Simulation summary

Q: What does r2SCAN+rVV10 give for the reaction MoCl5 → MoCl4* + Cl* at a full inhibitor layer of pinacolborane (bound by HBpin → BC6H12O2* + ½ H2; 2.7 per nm²), less one molecule per cell, on clean W(110) surface (1.48 nm² periodic slab model) (remark: not checked against measurements; from a constrained structure, not a true saddle)?
A: The transition-state energy (relative to the separated reactants) is -6.11 eV, the activation barrier (from the adsorbed state) is 0.55 eV and the shift of the transition-state energy by the inhibitor (inhibited less uninhibited surface, each at its best site) is 0.65 eV.